DFT results

[B1WC] BaAl2ZrO6 (space group P-3m1, no. 164): calculated band gap = 3.58 eV
[HSE06] SrRh2GeP (space group I4mm): density of states within about 0.2 eV of the Fermi level = 0.295 states/eV per atom
[r2SCAN+D3(BJ)-ATM] ZrAgSn (space group I4mm), on the lattice of ZrAgAl: density of states within about 0.2 eV of the Fermi level = 0.487 states/eV per atom, mean Fermi velocity = 5.177 10⁵ m/s, Drude plasma energy (mean over directions) = 4.787 eV, Drude plasma energy (in the basal plane) = 5.326 eV, Drude plasma energy (along c) = 3.468 eV, resistivity times mean free path, ρλ (mean over directions) = 12.79 10⁻¹⁶ Ω m²
[PBEsol+D3] LiSrSb (space group P-6m2, no. 187): lowest optical phonon at the zone centre (negative if imaginary) = 86.68 cm⁻¹
[PBEsol] ordered CsLiSe0.5Te0.5 (space group P4mm, no. 99): static dielectric constant = 9.3
[PBEsol] TiGaN2 (space group R3m, no. 160): volume = 11.6 Å³/atom
[HSE06] MoGe (space group Pm-3m): calculated band gap = 0.00 eV
[HSE06] Pb4CGe3 (space group P-4m2, no. 115): volume = 28.1 Å³/atom
[HSE06] La6Te4SO (space group C2/m, no. 12), pressure: 4 GPa: calculated band gap = 0.00 eV
[vdW-DF-cx] HgGa2SeTe3 (space group P1, no. 1): formation energy = -0.34 eV/atom
[PET-OMat-S (machine-learned potential)] PbSiC (space group Imm2, no. 44): bulk modulus = 80 GPa
[HSE06] WOBr2I2 (space group C2/m, no. 12) (remark: doubtful): calculated band gap = 0.32 eV